Computed values

r2SCAN+U predicts that CoGaCrO4 [P4122] has an average Bader charge of Co of 1.39 e, an average Bader charge of Ga of 1.93 e, an average Bader charge of Cr of 1.88 e and an average Bader charge of O of -1.30 e.
r2SCAN+rVV10 gives CsCl-type BiTh an average Bader charge of Th of 1.35 e and an average Bader charge of Bi of -1.35 e.
DFT-r2SCAN gives InLaMgSn [Pmmm] an average Bader charge of La of 1.16 e, an average Bader charge of Mg of 1.18 e, an average Bader charge of In of -0.99 e and an average Bader charge of Sn of -1.35 e.
r2SCAN+rVV10 predicts that AsCa4I2Sb [P2/m] has an average Bader charge of Ca of 1.44 e, an average Bader charge of Sb of -1.98 e, an average Bader charge of As of -2.05 e and an average Bader charge of I of -0.87 e.
DFT-r2SCAN gives AlMnTi [Amm2] an average Bader charge of Ti of 1.13 e, an average Bader charge of Mn of -1.09 e and an average Bader charge of Al of -0.04 e.
DFT-r2SCAN predicts that Bi2Mo3O16Te2 [C2/c] has an average Bader charge of Bi of 2.12 e, an average Bader charge of Mo of 2.83 e, an average Bader charge of Te of 2.43 e and an average Bader charge of O of -1.10 e.
DFT-r2SCAN predicts that Hf3Ni7P4 [C2/m] has an average Bader charge of Hf of 1.78 e, an average Bader charge of Ni of -0.18 e and an average Bader charge of P of -1.02 e.
r2SCAN+rVV10 gives Tl3UNp2S6 [C2/m] an average Bader charge of Tl of 0.59 e, an average Bader charge of U of 1.94 e, an average Bader charge of Np of 1.84 e and an average Bader charge of S of -1.23 e.
DFT-r2SCAN gives AgHfMgSc [P4mm] an average Bader charge of Sc of 1.28 e, an average Bader charge of Mg of 1.36 e, an average Bader charge of Hf of -1.24 e and an average Bader charge of Ag of -1.40 e.
r2SCAN+rVV10 gives CuRbScSe3 [Cmcm] an average Bader charge of Rb of 0.81 e, an average Bader charge of Cu of 0.39 e, an average Bader charge of Sc of 1.78 e and an average Bader charge of Se of -0.99 e.
DFT-r2SCAN predicts that MgRhScSn [F-43m] has an average Bader charge of Sc of 1.37 e, an average Bader charge of Mg of 1.54 e, an average Bader charge of Rh of -1.88 e and an average Bader charge of Sn of -1.03 e.
DFT-r2SCAN predicts that AuEu3O6 [P-1] has an average Bader charge of Eu of 2.07 e, an average Bader charge of Au of 1.11 e and an average Bader charge of O of -1.22 e.
r2SCAN+rVV10 predicts that Au2Bi4Rh [C2/m] has an average Bader charge of Rh of -0.60 e, an average Bader charge of Au of -0.55 e and an average Bader charge of Bi of 0.42 e.
DFT-r2SCAN gives Ag4Ba3Sn2 [C2/m] an average Bader charge of Ba of 1.30 e, an average Bader charge of Ag of -0.58 e and an average Bader charge of Sn of -0.79 e.
DFT-r2SCAN predicts that Ag3Ge2Sc3Si [P-62m] has an average Bader charge of Sc of 1.58 e, an average Bader charge of Ag of -0.51 e, an average Bader charge of Ge of -1.29 e and an average Bader charge of Si of -0.63 e.
DFT-r2SCAN gives Rh3Sc2Sn [P-3m1] an average Bader charge of Sc of 1.59 e, an average Bader charge of Rh of -1.18 e and an average Bader charge of Sn of 0.36 e.
r2SCAN+rVV10 gives RbNbBr3Cl3 [R3m] an average Bader charge of Rb of 0.88 e, an average Bader charge of Nb of 2.33 e, an average Bader charge of Br of -0.50 e and an average Bader charge of Cl of -0.57 e.
DFT-r2SCAN gives VRh4Zn2In [P4/mmm] an average Bader charge of V of 1.29 e, an average Bader charge of Rh of -0.69 e, an average Bader charge of Zn of 0.40 e and an average Bader charge of In of 0.69 e.
DFT-r2SCAN gives YZr2Cu6 [P6/mmm] an average Bader charge of Y of 1.53 e, an average Bader charge of Zr of 1.46 e and an average Bader charge of Cu of -0.74 e.
DFT-r2SCAN gives CuMg3Y [Cmmm] an average Bader charge of Y of 1.32 e, an average Bader charge of Mg of 0.73 e and an average Bader charge of Cu of -3.34 e.
DFT-r2SCAN predicts that CCoTh2 [Cmcm] has an average Bader charge of Th of 1.58 e, an average Bader charge of Co of -1.11 e and an average Bader charge of C of -2.06 e.
r2SCAN+rVV10 gives CaLaSb4 [Cmmm] an average Bader charge of Ca of 1.41 e, an average Bader charge of La of 1.58 e and an average Bader charge of Sb of -0.75 e.
DFT-r2SCAN gives AlB4Mg [Pbam] an average Bader charge of Mg of 1.71 e, an average Bader charge of Al of 2.32 e and an average Bader charge of B of -1.01 e.
DFT-r2SCAN gives Fe2ZrGe [Fm-3m] an average Bader charge of Fe of -0.30 e, an average Bader charge of Zr of 1.25 e and an average Bader charge of Ge of -0.64 e.
DFT-r2SCAN gives Au8BiCa3 [P3m1] an average Bader charge of Ca of 1.45 e, an average Bader charge of Au of -0.55 e and an average Bader charge of Bi of 0.02 e.
r2SCAN+U gives Ni5Nb(PO4)6 [R3] an average Bader charge of Ni of 1.50 e, an average Bader charge of Nb of 2.97 e, an average Bader charge of P of 3.89 e and an average Bader charge of O of -1.41 e.
DFT-r2SCAN predicts that Sc2Sn5 [Pmmn] has an average Bader charge of Sc of 1.43 e and an average Bader charge of Sn of -0.57 e.
r2SCAN+rVV10 gives Cu2Rb2Te4Zr [C222] an average Bader charge of Rb of 0.79 e, an average Bader charge of Cu of 0.13 e, an average Bader charge of Zr of 1.64 e and an average Bader charge of Te of -0.87 e.
DFT-r2SCAN gives Zr4V2In3C3 [C2/c] an average Bader charge of Zr of 1.58 e, an average Bader charge of V of 1.15 e, an average Bader charge of In of -0.80 e and an average Bader charge of C of -2.08 e.
DFT-r2SCAN gives Cr2Ga2V3 [C2/m] an average Bader charge of V of 0.52 e, an average Bader charge of Cr of -0.02 e and an average Bader charge of Ga of -0.76 e.
DFT-r2SCAN predicts that spinel MnCr2S4 [Fd-3m] has an average Bader charge of Mn of 1.25 e, an average Bader charge of Cr of 1.42 e and an average Bader charge of S of -1.02 e.
r2SCAN+rVV10 gives AgAl4Te7 [Pmn21] an average Bader charge of Ag of 0.15 e, an average Bader charge of Al of 1.97 e and an average Bader charge of Te of -1.15 e.